Within r²SCAN, hercynite (iron(II) aluminate) is found to have a density of 4.29 g/cm³, an E$_{compound}$ − E$_{competing}$ phases of 49 meV per atom and a cohesion energy of 6.04 eV atom⁻¹. Experimentally, FeAl2O4 (Fd-3m) has a density of 4.3 g/cm³ (cubic, 298 K).